Formula & Space group & Method & Result \\
\hline
Ca2IrCu3Ga4 & P-4m2 & r2SCAN meta-GGA & states at Fermi level with spin-orbit coupling 0.36 per eV per atom \\
Ir6RhLa12 & R-3 & r2SCAN meta-GGA & states at Fermi level with spin-orbit coupling 0.64 per eV per atom; cohesive energy with spin-orbit coupling 5.41 eV/atom \\
GaIrCoNb & I-4m2 & r2SCAN meta-GGA & states at Fermi level with spin-orbit coupling 0.24 per eV per atom \\
Pd2IrMg6 & P-3m1 & r2SCAN meta-GGA & states at Fermi level with spin-orbit coupling 0.34 per eV per atom \\